1. free pair of neutral phosphorus and lutetium atoms, lowest-energy spin-unrestricted solution found: scalar-relativistic Hartree-Fock (remark: unlike r2SCAN's) difference between the numbers of majority- and minority-spin electrons at 1.2 Å 0.00, difference between the numbers of majority- and minority-spin electrons at 1.5 Å 2, difference between the numbers of majority- and minority-spin electrons at 1.6 Å 2
2. GaMe3 adsorbed on Si(111), with one H on each top Si atom, not dissociated, surface concentration 0.87E14 cm-2: RPA+rSE@PBEsol//r²SCAN+rVV10 (remark: not checked against measurements) binding energy to the surface (negative if bound) -0.37 eV
3. clean tungsten (110) surface, reaction Mo(NMe2)4 → C8H23MoN4* + H* (by C-H scission; Mo(NMe2)4 = tetrakis(dimethylamido)molybdenum), in-plane cell area 1.13 nm², pressure of the gas 10 Pa: transition-state theory on r²SCAN+rVV10 (remark: this method missed its lab check on sticking probabilities; a lower, reacted state exists; other bonds change too; the adsorbed molecule has a nearly broken bond; with estimated vibrations) log10 of the net rate per site in s⁻¹ at 150 °C, ignoring competing reactions 4.2, log10 of the net rate per site in s⁻¹ at 250 °C, ignoring competing reactions 4.1, log10 of the net rate per site in s⁻¹ at 350 °C, ignoring competing reactions 4.1, log10 of the net rate per site in s⁻¹ at 450 °C, ignoring competing reactions 4.1
4. a-Ga-Zn-O (cation ratio Ga:Zn = 1:2), O atom (bonded to 1 Ga and 3 Zn at 1.84 to 2.10 Å), sample 1, generated by quenching, no defect introduced: r²SCAN (remark: such values missed their lab check; a learned potential made the glass) electric quadrupole coupling constant C_Q of the O-17 nucleus -1.99 MHz, electric field gradient asymmetry parameter 0.81
5. amorphous SiO$_{2}$ surface with an OH density of 4.1 nm⁻², reaction O-H* + MoCp2H2 → O-MoH(C5H5)2* + H2 (MoCp2H2 = bis(cyclopentadienyl)dihydridomolybdenum), in-plane cell area 1.45 nm², pressure of the gas 10 Pa: transition-state theory on rev-vdW-DF2//r²SCAN+rVV10 (remark: this method missed its lab check on sticking probabilities; a higher saddle may lie on the way; one patch of a glass that a learned potential made; the adsorbed and transition states count from slightly different forms of the surface; the reference surface relaxed to a lower form; the slab has a lower form; the surface rearranged as it relaxed) log10 of the net rate per site in s⁻¹ at 150 °C, ignoring competing reactions -3.3, log10 of the net rate per site in s⁻¹ at 250 °C, ignoring competing reactions -2.7, log10 of the net rate per site in s⁻¹ at 350 °C, ignoring competing reactions -2.3, log10 of the net rate per site in s⁻¹ at 450 °C, ignoring competing reactions -2.0
6. gaseous GaH2(OH), name: dihydrido(hydroxo)gallium: CCSD(T)//ωB97X-D3(BJ) (remark: not checked against measurements) vertical IP 11.35 eV, adiabatic ionisation potential (AIP) 10.59 eV, adiabatic electron affinity 0.12 eV, VDE (anion) 0.94 eV
7. CsCl-type RuAl, yttrium substitutional on ruthenium (YRu): RPBE (remark: not checked against measurements) principal value of the isotropic elastic dipole tensor, P (positive = expansive) 18.1 eV
8. gaseous TaCl5: PBE0-D3(BJ) shortest Ta-Cl distance, centre to ligand 2.264 angstrom, longest Ta-Cl bond length, centre to ligand 2.313 angstrom, intrinsic atomic orbital partial charge on the central tantalum 1.30 e, central-atom Ta charge from Bader charge analysis 2.60 e
9. [HfF$_{2}$(OH)$_{2}$(H$_{2}$O)$_{2}$] in aqueous solution, singlet state, distorted octahedral geometry: B3LYP-D4/C-PCM with no outer waters bond length d(Hf-F) 2.009 angstrom, Hf–O$_{OH}$ distance 1.994 angstrom, d(Hf–OH2) 2.337 angstrom
10. amorphous InGaZnO4 of low density (4.75 g/cm³), O atom (bonded to 1 In and 2 Zn at 1.86 to 2.00 Å), defect-free, quenched sample 1: r²SCAN (remark: such values missed their lab check; a learned potential made the glass) electric quadrupole coupling constant C_Q of the O-17 nucleus 4.72 MHz, electric field gradient asymmetry parameter 0.57
11. MoH$_{2}$ on Mo(111): r²SCAN+rVV10//rev-vdW-DF2 (remark: the same calculation in rev-vdW-DF2 missed its lab check) ΔE$_{form}$ with Mo(s) and H$_{2}$(g) as reference states -1.34 eV
12. interstitial Cl in amorphous In-Ga-Zn oxide (In:Ga:Zn = 2:2:1), at a site where it rests at charge -1 as a chloride ion, with Cl bonded to In at 2.59 Å, In at 2.74 Å, Fermi level at the conduction band minimum, against ½Cl2: HSE (remark: a learned potential made the glass; not checked against measurements; one site in one model) formation energy of the defect in the -1 charge state -1.43 eV
13. clean MgO(100), N atom (bonded to 2 H and N, and to Mg of the surface; one of 2 alike) of intact adsorbed N2H4, adsorbed at an areal density of 0.71/nm²: HSE06 ΔSCF on r²SCAN+rVV10 geometries (remark: not checked against measurements) N 1s XPS chemical shift referenced to the N atom bonded to N and 2 H in the free N$_{2}$H$_{4}$ molecule -0.19 eV
14. monoclinic P21/c HfO$_{2}$ with 6.25% of the cation sites substituted by Mo and 3.12% left vacant for charge compensation, stress-free, Hf$_{29}$Mo$_{2}$O$_{64}$ SQS supercell, one configuration: GGA-PBEsol mean strain-clamped static permittivity, electronic plus ionic 19.4, minimum principal value of the static relative permittivity tensor at fixed strain 16.6, intermediate principal component of the static permittivity tensor (clamped) 20.3, highest principal component of the static clamped-strain permittivity 21.2
15. β-Si3N4(0001) with 6.0 F and 6.0 NH per nm², surface Si atom (bonded to 3 N, and to O of the adsorbate; 1.2 Å below the adsorbate-free surface's top heavy atom) beside reacted Hf(OMe)4 (turned into C4H12FHfO4 (with F from the slab, on Si)), adsorbed at an areal density of 0.67/nm²: HSE06 ΔSCF on r²SCAN+rVV10 geometries (remark: its lab check passed, but had no case like this; other products may be lower) Si 2p3/2 BE (vs. E$_{vac}$ of the adsorbate-free surface, one-point calibration to experiment) 107.36 eV, Si 2p3/2 CLS relative to the substrate component 0.50 eV
16. gaseous IrCl3(NH2), name: amidotrichloroiridium: r²SCAN-D4//ωB97X-D3(BJ) quartet–doublet electronic energy gap (E$_{Q}$ − E$_{D}$) 0.03 eV